r2SCAN+rVV10 gives a rhombohedral SrHfSb₂(101̄4) slab in R3̄m (Sb termination above SrHf) an isotropic part of the surface stress tensor (positive for tension) of 0.9 N/m.
r2SCAN+rVV10 predicts that the (110) surface of chalcopyrite MgSnAs2 in I-42d (ending in MgSnAs2 over MgSnAs2) has an isotropic part of the surface stress tensor (positive for tension) of 0.5 N/m.